Calculated properties

Compound	Symmetry	Functional	Remark	E_mix (ref. ZnS and MgS, both F-43m) [meV/atom]
MgZn3S4	P-43m, No. 215	HSE	doubtful: it includes the strain energy of another functional's geometry	7.249